A substitutional S atom adjacent to a substitutional Al atom (S_Ge–Al_Ge) in Ge (minimum-energy configuration at every charge state) was studied in HSE06 hybrid DFT, where its defect relaxation volume in charge state -1 at EF = E_VBM equals 2.9 Å³, its charge-state -1 relaxation volume, Fermi level pinned to the conduction band edge equals -5.2 Å³, its minimum dE_f/dε over defect orientations for biaxial tensile strain in the (001) plane, q = -1, EF at the VBM equals -27 meV/%, its maximum dE_f/dε over defect orientations for biaxial tensile strain in the (001) plane, q = -1, EF at the VBM equals 2 meV/%, its strain derivative of the defect formation energy for uniaxial stress along [110] (tensile strain positive), charge state -1, EF at the VBM, minimum over defect orientations equals -63 meV/% and its strain coefficient of the formation energy (tension positive) for uniaxial loading along [110] with free lateral relaxation, most positive over orientations, charge -1, Fermi level at EV equals 37 meV/%.

Within HSE06 hybrid DFT, Ta incorporated on the Hf sublattice adjacent to C incorporated on the O sublattice (Ta_Hf–C_O) in ordered Hf0.5Zr0.5O2 in Pc (chemically ordered alloy, most stable configuration at every charge state) (remark: not checked against measurements) is found to have a defect relaxation volume in charge state +3 at EF = E_VBM of 4.6 Å³, a charge-state +3 relaxation volume, Fermi level pinned to the conduction band edge of 9.9 Å³, a ∂E^f/∂ε_biax, (001) plane, tensile ε > 0, q = +3, EF = VBM of -99 meV/% and a ∂E_form/∂ε for [100] uniaxial loading with free lateral relaxation, tensile strain positive, charge +3, Fermi energy at the VBM of -53 meV/%.

S incorporated on the O sublattice adjacent to N incorporated on the O sublattice (S_O–N_O) in ZnO (minimum-energy configuration at every charge state) was studied in HSE06 hybrid DFT (remark: not checked against measurements), where its defect relaxation volume in charge state +1 at EF = E_VBM equals 15.6 Å³, its charge-state +1 relaxation volume, Fermi level pinned to the conduction band edge equals 18.1 Å³, its ∂E^f/∂ε_biax, (001) plane, tensile ε > 0, q = +1, EF = VBM equals -82 meV/%, its strain derivative of the defect formation energy for uniaxial stress along [100] (tensile strain positive), charge state +1, EF at the VBM, minimum over defect orientations equals -90 meV/% and its strain coefficient of the formation energy (tension positive) for uniaxial loading along [100] with free lateral relaxation, most positive over orientations, charge +1, Fermi level at EV equals 65 meV/%.

Ar_i migration in AlTi2C in P63/mmc (on the way Ar takes a site of Al and pushes that atom out, at the highest saddle for diffusion in three dimensions, Ar next to 3 Ti and 1 C and 3 Al, host C displaced off the lattice sites) was studied in r2SCAN meta-GGA (remark: rough, from a coarse k-mesh), where its defect relaxation volume equals 19.1 Å³.

A Cu interstitial adjacent to La incorporated on the Hf sublattice (Cu_i–La_Hf) in monoclinic HfO2 in P21/c (minimum-energy configuration at every charge state) was studied in r2SCAN meta-GGA (remark: not checked against measurements), where its relaxation volume of the defect with charge 0 equals 17.4 Å³, its biaxial strain coefficient of the formation energy, (001) plane, tensile strain positive, charge state q = 0 equals -393 meV/% and its strain derivative of the defect formation energy under uniaxial tension along [100], charge state 0 equals -111 meV/%.

A H interstitial adjacent to a substitutional Ag atom (H_i–Ag_Si) in Si (minimum-energy configuration at every charge state) was studied in HSE06 hybrid DFT, where its defect relaxation volume in charge state +1 at EF = E_VBM equals 9.5 Å³, its charge-state +1 relaxation volume, Fermi level pinned to the conduction band edge equals 6.6 Å³, its minimum dE_f/dε over defect orientations for biaxial tensile strain in the (001) plane, q = +1, EF at the VBM equals -183 meV/%, its maximum dE_f/dε over defect orientations for biaxial tensile strain in the (001) plane, q = +1, EF at the VBM equals 8 meV/%, its strain derivative of the defect formation energy for uniaxial stress along [110] (tensile strain positive), charge state +1, EF at the VBM, minimum over defect orientations equals -135 meV/% and its strain coefficient of the formation energy (tension positive) for uniaxial loading along [110] with free lateral relaxation, most positive over orientations, charge +1, Fermi level at EV equals 47 meV/%.

Within DFT (PBEsol), a La interstitial (La_i) in hexagonal GeO2 (lowest-energy structure on the migration pathway) (remark: a rival form or path lies close; depends on the cell's size; not checked against measurements) is found to have a defect relaxation volume in charge state +3 at EF = E_VBM of 24.3 Å³ and a charge-state +3 relaxation volume, Fermi level pinned to the conduction band edge of 39.2 Å³.

A H interstitial adjacent to Mg incorporated on the Ga sublattice (H_i–Mg_Ga) in GaAs (minimum-energy configuration at every charge state) was studied in r2SCAN meta-GGA, where its relaxation volume of the defect with charge 0 equals 16.1 Å³, its minimum dE_f/dε over defect orientations for biaxial tensile strain in the (001) plane, charge state 0 equals -92 meV/%, its max. slope of formation energy vs. (001) biaxial tensile strain across orientational variants of the defect, charge 0 equals -67 meV/%, its strain sensitivity of the defect formation energy under [110] uniaxial tensile stress, signed minimum over orientations (q = 0) equals -46 meV/% and its highest slope of formation energy vs. tensile strain among defect orientations, uniaxial stress along [110], charge 0 equals -20 meV/%.

Zr incorporated on the Si sublattice adjacent to Sn incorporated on the Si sublattice (Zr_Si–Sn_Si) in α-quartz SiO2 in P3221 (minimum-energy configuration at every charge state) was studied in HSE06 hybrid DFT (remark: the pair may not be bound; not checked against measurements), where its relaxation volume of the defect with charge 0 equals 35.8 Å³, its biaxial strain coefficient of the formation energy, (001) plane, tensile strain positive, charge state q = 0 equals -141 meV/%, its strain sensitivity of the defect formation energy under [100] uniaxial tensile stress, signed minimum over orientations (q = 0) equals -97 meV/% and its highest slope of formation energy vs. tensile strain among defect orientations, uniaxial stress along [100], charge 0 equals -34 meV/%.

Within r2SCAN meta-GGA, Si incorporated on the B sublattice adjacent to C incorporated on the As sublattice (Si_B–C_As) in cubic BAs in F-43m (minimum-energy configuration at every charge state) (remark: not checked against measurements) is found to have a relaxation volume of the defect with charge 0 of -4.7 Å³, a biaxial strain coefficient of the formation energy, (001) plane, tensile strain positive, charge state q = 0 of 64 meV/%, a strain sensitivity of the defect formation energy under [110] uniaxial tensile stress, signed minimum over orientations (q = 0) of 26 meV/% and a highest slope of formation energy vs. tensile strain among defect orientations, uniaxial stress along [110], charge 0 of 37 meV/%.

Within HSE06 hybrid DFT, a P vacancy adjacent to As incorporated on the P sublattice (V_P–As_P) in GaP (lowest-energy structure on the migration pathway) (remark: not checked against measurements) is found to have a defect relaxation volume in charge state +1 at EF = E_VBM of -1.4 Å³ and a charge-state +1 relaxation volume, Fermi level pinned to the conduction band edge of -4.6 Å³.

Mn on Ga's site next to S on N's site in wurtzite GaN in P63mc (in its lowest form at each charge) was studied in HSE06 hybrid DFT (remark: not checked against measurements), where its relaxation volume of the defect with charge 0 equals 15.5 Å³, its biaxial strain coefficient of the formation energy, (001) plane, tensile strain positive, charge state q = 0 equals -281 meV/%, its strain sensitivity of the defect formation energy under [100] uniaxial tensile stress, signed minimum over orientations (q = 0) equals -110 meV/% and its highest slope of formation energy vs. tensile strain among defect orientations, uniaxial stress along [100], charge 0 equals -88 meV/%.

O incorporated on the C sublattice adjacent to Ge incorporated on the Si sublattice (O_C–Ge_Si) in 4H-SiC (minimum-energy configuration at every charge state) was studied in DD-r2SCAN (remark: not checked against measurements), where its relaxation volume of the defect with charge 0 equals 5.1 Å³, its biaxial strain coefficient of the formation energy, (001) plane, tensile strain positive, charge state q = 0 equals -96 meV/%, its strain sensitivity of the defect formation energy under [100] uniaxial tensile stress, signed minimum over orientations (q = 0) equals -117 meV/% and its highest slope of formation energy vs. tensile strain among defect orientations, uniaxial stress along [100], charge 0 equals 97 meV/%.

Cr on C's site in C in Fd-3m (in its lowest form at each charge) was studied in DD-r2SCAN, where its relaxation volume of the defect with charge 0 equals 9.9 Å³, its biaxial strain coefficient of the formation energy, (001) plane, tensile strain positive, charge state q = 0 equals -517 meV/% and its strain derivative of the defect formation energy under uniaxial tension along [110], charge state 0 equals -256 meV/%.

Within r2SCAN meta-GGA, Al on Zr's site next to Ta on Zr's site in monoclinic ZrO2 in P21/c (in its lowest form at each charge) (remark: not checked against measurements) is found to have a defect relaxation volume in charge state -1 at EF = E_VBM of -5.9 Å³ and a charge-state -1 relaxation volume, Fermi level pinned to the conduction band edge of -6.0 Å³.

Within r2SCAN meta-GGA, C_i migration in TiSi2 in Cmcm (at the top of the highest barrier on the 3D diffusion pathway, 3 Si and 2 Ti neighboring C) (remark: rough, from a coarse k-mesh) is found to have a defect relaxation volume of 9.9 Å³.

Ga incorporated on the Al sublattice adjacent to F incorporated on the O sublattice (Ga_Al–F_O) in θ-Al2O3 in C2/m (minimum-energy configuration at every charge state) was studied in HSE06 hybrid DFT (remark: the pair may not be bound; not checked against measurements), where its defect relaxation volume in charge state +1 at EF = E_VBM equals 3.8 Å³, its charge-state +1 relaxation volume, Fermi level pinned to the conduction band edge equals 11.1 Å³, its ∂E^f/∂ε_biax, (001) plane, tensile ε > 0, q = +1, EF = VBM equals -71 meV/% and its ∂E_form/∂ε for [100] uniaxial loading with free lateral relaxation, tensile strain positive, charge +1, Fermi energy at the VBM equals -10 meV/%.

Within r2SCAN meta-GGA, Zn incorporated on the Al sublattice adjacent to Zn incorporated on the Al sublattice (Zn_Al–Zn_Al) in AlN (minimum-energy configuration at every charge state) (remark: not checked against measurements) is found to have a relaxation volume of the defect with charge 0 of 6.4 Å³, a biaxial strain coefficient of the formation energy, (001) plane, tensile strain positive, charge state q = 0 of -151 meV/%, a strain sensitivity of the defect formation energy under [100] uniaxial tensile stress, signed minimum over orientations (q = 0) of -90 meV/% and a highest slope of formation energy vs. tensile strain among defect orientations, uniaxial stress along [100], charge 0 of -36 meV/%.

Within DD-r2SCAN, Li incorporated on the Be sublattice adjacent to F incorporated on the O sublattice (Li_Be–F_O) in wurtzite BeO (minimum-energy configuration at every charge state) (remark: the pair may not be bound; not checked against measurements) is found to have a defect relaxation volume in charge state -2 at EF = E_VBM of 14.5 Å³, a charge-state -2 relaxation volume, Fermi level pinned to the conduction band edge of -1.8 Å³, a ∂E^f/∂ε_biax, (001) plane, tensile ε > 0, q = -2, EF = VBM of -387 meV/%, a strain derivative of the defect formation energy for uniaxial stress along [100] (tensile strain positive), charge state -2, EF at the VBM, minimum over defect orientations of -169 meV/% and a strain coefficient of the formation energy (tension positive) for uniaxial loading along [100] with free lateral relaxation, most positive over orientations, charge -2, Fermi level at EV of -101 meV/%.

A Zr interstitial (Zr_i) in tetragonal rutile SnO2 (lowest-energy structure on the migration pathway) was studied in HSE06 hybrid DFT (remark: not checked against measurements), where its defect relaxation volume in charge state +4 at EF = E_VBM equals 17.6 Å³ and its charge-state +4 relaxation volume, Fermi level pinned to the conduction band edge equals 52.9 Å³.

Within r2SCAN meta-GGA, P at a vacancy trap on the Si sublattice of Ni2Si in Pnma (P adjacent to 9 Ni) (remark: rough, from a coarse k-mesh) is found to have a defect relaxation volume of 0.2 Å³.

Within RPBE, a F interstitial (F_i) in Co in P63/mmc (FM, other low-energy site, F–Co CN = 4, distance to nearest ideal Co site = 1.49 Å) (remark: rough, from a coarse k-mesh) is found to have a defect relaxation volume of 16.3 Å³.

An O self-interstitial adjacent to Y incorporated on the La sublattice (O_i–Y_La) in hexagonal La2O3 in P-3m1 (minimum-energy configuration at every charge state) was studied in HSE06 hybrid DFT (remark: not checked against measurements), where its defect relaxation volume in charge state -2 at EF = E_VBM equals 18.6 Å³, its charge-state -2 relaxation volume, Fermi level pinned to the conduction band edge equals 16.9 Å³, its ∂E^f/∂ε_biax, (001) plane, tensile ε > 0, q = -2, EF = VBM equals -113 meV/%, its strain derivative of the defect formation energy for uniaxial stress along [100] (tensile strain positive), charge state -2, EF at the VBM, minimum over defect orientations equals -27 meV/% and its strain coefficient of the formation energy (tension positive) for uniaxial loading along [100] with free lateral relaxation, most positive over orientations, charge -2, Fermi level at EV equals -7 meV/%.

C incorporated on the N sublattice adjacent to Al incorporated on the Si sublattice (C_N–Al_Si) in β-Si3N4 (minimum-energy configuration at every charge state) was studied in DD-r2SCAN (remark: the pair may not be bound; not checked against measurements), where its defect relaxation volume in charge state -1 at EF = E_VBM equals 8.4 Å³ and its charge-state -1 relaxation volume, Fermi level pinned to the conduction band edge equals 6.1 Å³.